First-principles data

Task: estimate the r2SCAN result for Al substituting for Si in a stack of a-HfO₂ and a-SiO₂ between TiN(001) electrodes, with 1.7 extra O per nm² (9.9 Å from the electrode's outer plane at interface 2 (with the amorphous SiO2) and 0.9 Å from the boundary between the oxides, in the amorphous SiO2, at a site bonded to 4 O, 8.6×10¹³ per cm²) (remark: one site in one model).
Answer: defect charge state q at the Fermi level of the electrode -1 e, ΔN_Bader of the electrode due to the defect (positive for electrons gained) -0.39, atoms-in-molecules (AIM) net charge on the aluminum atom 2.59 e and shortest interatomic distance from the Al atom to a bonded neighbor, O 1.700 Å